ordered Hf0.5Zr0.5O2 [Pc], defect pair of carbon on the oxygen site and tungsten on the hafnium site, polar orthorhombic phase, Hf and Zr in alternate (001) planes, charge +1, spin 1/2, on the O site with 2 Hf and 1 Zr at a mean 2.11 Å, about C1 symmetry, nucleus: O with 1 W at 2.01 Å and 2 Zr at 2.10 to 2.22 Å, 2.78 Å from the atom with the most spin by HSE06 hybrid DFT (remark: this charge is never the stable one) -> ¹⁷O Fermi contact term -6.81 MHz, A_dip(¹⁷O) (A∥ = A_iso + 2A_dip) -5.90 MHz, ¹⁷O NQCC -3.61 MHz, asymmetry parameter of the electric-field-gradient (EFG) tensor 0.63, Voronoi atomic spin population ρ 0.035 electrons, s-projected spin magnetization within the atom's PAW sphere 0.001 electrons
anatase TiO2 [I41/amd], Y on Ti's site next to interstitial H, charge +1, spin 1/2, about Cs symmetry, nucleus: O with 3 Ti at 1.92 to 1.99 Å, 2.69 Å from the atom with the most spin, mean of 2 alike by DD-PBE0 on HSE06 geometries (remark: a lower, rearranged state exists) -> ¹⁷O Fermi contact term -8.97 MHz, A_dip(¹⁷O) (A∥ = A_iso + 2A_dip) -7.25 MHz, Voronoi atomic spin population ρ 0.042 electrons
α-Al2O3 [R-3c], C on O's site next to interstitial Cu, charge +1, spin 1, about C1 symmetry, nucleus: O with 4 Al at 1.84 to 2.03 Å, 2.58 Å from the atom with the most spin by r2SCAN on HSE06 geometries (remark: in a test radical the isotropic part was over 25% off the all-electron value) -> ¹⁷O Fermi contact term -17.4 MHz, A_dip(¹⁷O) (A∥ = A_iso + 2A_dip) -4.60 MHz
rutile SnO2, chromium on the tin site, charge +1, spin 1/2, about D2h symmetry, nucleus: O with 1 Cr at 1.89 Å and 2 Sn at 2.15 Å, 1.89 Å from the atom with the most spin, mean of 2 alike by r2SCAN on HSE06 geometries (remark: the ground state is unsure; in a test radical the isotropic part was over 25% off the all-electron value) -> ¹⁷O Fermi contact term 3.94 MHz, A_dip(¹⁷O) (A∥ = A_iso + 2A_dip) 3.48 MHz
beta-Ga2O3 [C2/m], C on O's site next to a vacancy of O, charge -1, spin 1/2, on the O site with 3 Ga at a mean 1.91 Å and the O site with 4 Ga at a mean 2.01 Å, about Cs symmetry, nucleus: O with 3 Ga at 1.83 to 1.95 Å, 3.53 Å from the atom with the most spin, mean of 2 alike by PBEsol on HSE06 geometries (remark: this charge is never the stable one) -> ¹⁷O Fermi contact term -9.67 MHz, A_dip(¹⁷O) (A∥ = A_iso + 2A_dip) -1.27 MHz, ¹⁷O NQCC 5.87 MHz, Voronoi atomic spin population ρ 0.012 electrons
monoclinic HfO2 [P21/c], palladium on the hafnium site, charge +2, spin 1, about C1 symmetry, nucleus: O with 1 Pd at 2.00 Å and 2 Hf at 2.29 to 2.39 Å, with the most spin by DD-PBE0 on HSE06 geometries -> ¹⁷O Fermi contact term -29.4 MHz, A_dip(¹⁷O) (A∥ = A_iso + 2A_dip) -60.3 MHz, ¹⁷O NQCC -11.3 MHz, Voronoi atomic spin population ρ 0.848 electrons
bixbyite In2O3, rhodium on the indium site, charge +2, spin 1, on the In site with 6 O at a mean 2.18 Å, about Ci symmetry, nucleus: O with 1 Rh at 1.87 Å and 3 In at 2.28 to 2.45 Å, 1.87 Å from the atom with the most spin, mean of 2 alike by DD-PBE0 on HSE06 geometries -> ¹⁷O Fermi contact term -11.6 MHz, A_dip(¹⁷O) (A∥ = A_iso + 2A_dip) 13.2 MHz, ¹⁷O NQCC -2.83 MHz, Voronoi atomic spin population ρ 0.311 electrons
monoclinic ZrO2, defect pair of fluorine on the oxygen site and titanium on the zirconium site, charge -1, spin 1, on the O site with 3 Zr at a mean 2.09 Å, about C1 symmetry, nucleus: O with 3 Zr at 2.12 to 2.20 Å and 1 Ti at 2.24 Å, 2.24 Å from the atom with the most spin by DD-PBE0 on HSE06 geometries -> ¹⁷O Fermi contact term 2.17 MHz, A_dip(¹⁷O) (A∥ = A_iso + 2A_dip) -0.82 MHz, ¹⁷O NQCC -0.73 MHz, Voronoi atomic spin population ρ 0.034 electrons
cubic Y2O3 [Ia-3], interstitial O next to interstitial O, charge -1, spin 1/2, about C1 symmetry, nucleus: O with 1 O at 2.22 Å and 4 Y at 2.26 to 2.36 Å, 2.22 Å from the atom with the most spin by r2SCAN on HSE06 geometries (remark: this charge is never the stable one; in a test radical the isotropic part was over 25% off the all-electron value) -> ¹⁷O Fermi contact term -84.2 MHz, A_dip(¹⁷O) (A∥ = A_iso + 2A_dip) -59.4 MHz
HfSiO4 [I41/amd], Y on Hf's site, charge 0, spin 1/2, about C1 symmetry, nucleus: O with 1 Si at 1.66 Å and 2 Hf at 2.11 to 2.82 Å, with the most spin by PBEsol on HSE06 geometries (remark: the defect's images may have set the spin's place) -> ¹⁷O Fermi contact term -28.8 MHz, A_dip(¹⁷O) (A∥ = A_iso + 2A_dip) -61.9 MHz, ¹⁷O NQCC -5.73 MHz, Voronoi atomic spin population ρ 0.394 electrons
cubic MgO [Fm-3m], defect pair of gallium on the magnesium site and sodium on the magnesium site, charge -1, spin 1/2, about C2v symmetry, nucleus: O with 5 Mg at 2.03 to 2.10 Å and 1 Ga at 2.29 Å, 2.29 Å from the atom with the most spin, mean of 2 alike by PBEsol on HSE06 geometries (remark: this charge is never the stable one) -> ¹⁷O Fermi contact term -105 MHz, A_dip(¹⁷O) (A∥ = A_iso + 2A_dip) -9.28 MHz, ¹⁷O NQCC -0.92 MHz, Voronoi atomic spin population ρ 0.071 electrons
low quartz (SiO2), defect pair of hafnium on the silicon site and sulfur on the oxygen site, charge +1, spin 1/2, about C1 symmetry, nucleus: O with 1 Si at 1.61 Å and 1 Hf at 1.93 Å, 2.81 Å from the atom with the most spin by HSE06 hybrid DFT -> ¹⁷O Fermi contact term -15.4 MHz, A_dip(¹⁷O) (A∥ = A_iso + 2A_dip) -5.43 MHz, ¹⁷O NQCC -2.86 MHz, asymmetry parameter of the electric-field-gradient (EFG) tensor 0.23, Voronoi atomic spin population ρ 0.034 electrons, s-projected spin magnetization within the atom's PAW sphere 0.002 electrons
rutile GeO2 [P42/mnm], defect pair of gallium on the germanium site and silicon on the germanium site, charge 0, spin 1/2, about Cs symmetry, nucleus: O with 1 Si at 1.83 Å and 2 Ge at 1.92 Å, 2.51 Å from the atom with the most spin, mean of 2 alike by HSE06 hybrid DFT -> ¹⁷O Fermi contact term -9.67 MHz, A_dip(¹⁷O) (A∥ = A_iso + 2A_dip) -10.6 MHz, ¹⁷O NQCC 7.10 MHz, asymmetry parameter of the electric-field-gradient (EFG) tensor 0.18, Voronoi atomic spin population ρ 0.057 electrons, s-projected spin magnetization within the atom's PAW sphere 0.002 electrons
monoclinic InGaZnO4 [P2/m], technetium on the gallium site, Ga and Zn ordered in rows, charge 0, spin 2, about Cs symmetry, nucleus: O with 1 Ga at 1.84 Å, 1 Zn at 1.99 Å and 1 Tc at 2.03 Å, 2.03 Å from the atom with the most spin, mean of 2 alike by DD-PBE0 on HSE06 geometries -> ¹⁷O Fermi contact term -9.23 MHz, A_dip(¹⁷O) (A∥ = A_iso + 2A_dip) 1.12 MHz, ¹⁷O NQCC 4.01 MHz, Voronoi atomic spin population ρ 0.148 electrons
sinoite (Si2N2O), defect pair of boron on the silicon site and boron on the silicon site, charge -1, spin 1/2, about C1 symmetry, nucleus: O with 1 B at 1.47 Å and 1 Si at 1.61 Å, 2.51 Å from the atom with the most spin by PBEsol on HSE06 geometries -> ¹⁷O Fermi contact term -1.88 MHz, A_dip(¹⁷O) (A∥ = A_iso + 2A_dip) -7.15 MHz, ¹⁷O NQCC -6.23 MHz, Voronoi atomic spin population ρ 0.042 electrons
hexagonal La2O3 [P-3m1], N on O's site next to Zr on La's site, charge +3, spin 1/2, on the O site with 4 La at a mean 2.39 Å, about C1 symmetry, nucleus: O with 1 Zr at 2.17 Å and 3 La at 2.38 to 2.47 Å, 2.81 Å from the atom with the most spin by DD-PBE0 on HSE06 geometries -> ¹⁷O Fermi contact term -6.77 MHz, A_dip(¹⁷O) (A∥ = A_iso + 2A_dip) -3.61 MHz, ¹⁷O NQCC 1.03 MHz, Voronoi atomic spin population ρ 0.021 electrons
zircon (ZrSiO4), defect pair of fluorine on the oxygen site and phosphorus on the silicon site, charge +1, spin 1/2, about Cs symmetry, nucleus: O with 1 P at 1.54 Å and 2 Zr at 2.27 to 2.28 Å, 1.54 Å from the atom with the most spin by r2SCAN on HSE06 geometries (remark: this charge is never the stable one; in a test radical the isotropic part was over 25% off the all-electron value) -> ¹⁷O Fermi contact term -61.6 MHz, A_dip(¹⁷O) (A∥ = A_iso + 2A_dip) -15.2 MHz